Computed values

We ran r2SCAN meta-GGA on monoclinic Ca2AuAs2 [C2/m, No. 12] and found that its interband contribution to ε2 at 3 eV is 13 and its interband contribution to ε2 at 5 eV is 6.7.

We ran r2SCAN meta-GGA on orthorhombic BaAg3Al5 [Cmcm, No. 63] and found that its interband contribution to ε2 at 0.5 eV is 53, its interband contribution to ε2 at 0.75 eV is 45, its interband contribution to ε2 at 1 eV is 44, its interband contribution to ε2 at 1.25 eV is 36, its interband contribution to ε2 at 1.5 eV is 31 and its interband contribution to ε2 at 2 eV is 26.